Simulation summary

## BaRhIn5 (P4/mmm, no. 123)
r2SCAN results
real relative permittivity (n² − k²) at 633 nm: -13
imaginary part of the dielectric function at 633 nm: 21

## Ba2SrGa2Sn2 (Immm, no. 71)
r2SCAN results
real relative permittivity (n² − k²) at 633 nm: 9.8
imaginary part of the dielectric function at 633 nm: 16

## Mg3Ga2Sn (P4/mmm)
r2SCAN results
real relative permittivity (n² − k²) at 633 nm: -12
imaginary part of the dielectric function at 633 nm: 17

## YMgPtAu (F-43m, no. 216)
r2SCAN results
real relative permittivity (n² − k²) at 633 nm: -9.4
imaginary part of the dielectric function at 633 nm: 5.1

## TiTaRh2 (P4/mmm, no. 123)
r2SCAN results
real relative permittivity (n² − k²) at 633 nm: 4.1
imaginary part of the dielectric function at 633 nm: 24

## Y2Pd3AuSn4 (P-4m2)
r2SCAN results
real relative permittivity (n² − k²) at 633 nm: -4.3
imaginary part of the dielectric function at 633 nm: 13

## Y2Rh3Ge (P6_3/mmc, no. 194)
r2SCAN results
real relative permittivity (n² − k²) at 633 nm: 6.8
imaginary part of the dielectric function at 633 nm: 26

## TaRu2Zn (P4/mmm, no. 123)
r2SCAN results
real relative permittivity (n² − k²) at 633 nm: 17
imaginary part of the dielectric function at 633 nm: 21

## Y2Ir2Ag (Immm, no. 71)
r2SCAN results
real relative permittivity (n² − k²) at 633 nm: 0.00
imaginary part of the dielectric function at 633 nm: 17

## MgCu4Si2 (R-3m)
r2SCAN results
real relative permittivity (n² − k²) at 633 nm: -0.80
imaginary part of the dielectric function at 633 nm: 16

## Nb4AuC2 (Cmcm, no. 63)
r2SCAN results
real relative permittivity (n² − k²) at 633 nm: 0.97
imaginary part of the dielectric function at 633 nm: 24

## NbMo2Ge6 (C222, no. 21)
r2SCAN results
real relative permittivity (n² − k²) at 633 nm: 18
imaginary part of the dielectric function at 633 nm: 32

## HoCo3B2 (P6/mmm, no. 191)
r2SCAN results
real relative permittivity (n² − k²) at 633 nm: -1.2
imaginary part of the dielectric function at 633 nm: 21

## Ba2BiAs2 (Cmmm, no. 65)
r2SCAN+rVV10 results
real relative permittivity (n² − k²) at 633 nm: 6.0
imaginary part of the dielectric function at 633 nm: 14

## Y2ScCSb (P4/mmm)
r2SCAN results
real relative permittivity (n² − k²) at 633 nm: -0.24
imaginary part of the dielectric function at 633 nm: 8.4

## Pd4Ag3Al (I4/mmm, no. 139)
r2SCAN results
real relative permittivity (n² − k²) at 633 nm: -6.0
imaginary part of the dielectric function at 633 nm: 18

## Sc2PdPtGa4 (Amm2, no. 38)
r2SCAN results
real relative permittivity (n² − k²) at 633 nm: 0.67
imaginary part of the dielectric function at 633 nm: 20

## SrAg5In2 (Immm, no. 71)
r2SCAN results
real relative permittivity (n² − k²) at 633 nm: -18
imaginary part of the dielectric function at 633 nm: 12

## CaMgNi2Ge2 (P-3m1, no. 164)
r2SCAN results
real relative permittivity (n² − k²) at 633 nm: -5.0
imaginary part of the dielectric function at 633 nm: 12

## MgNiPd2 (P4/mmm, no. 123)
r2SCAN results
real relative permittivity (n² − k²) at 633 nm: -11
imaginary part of the dielectric function at 633 nm: 17

## Hf3NiAl3Ge2 (P-62m, no. 189)
r2SCAN results
real relative permittivity (n² − k²) at 633 nm: 5.7
imaginary part of the dielectric function at 633 nm: 24

## Sr2PdZnAl6 (R-3)
r2SCAN results
real relative permittivity (n² − k²) at 633 nm: -3.1
imaginary part of the dielectric function at 633 nm: 26

## LaCuGa (Pnma, no. 62)
r2SCAN results
real relative permittivity (n² − k²) at 633 nm: -0.05
imaginary part of the dielectric function at 633 nm: 21

## Ta3C2P (P63/mmc)
r2SCAN results
real relative permittivity (n² − k²) at 633 nm: -9.1
imaginary part of the dielectric function at 633 nm: 32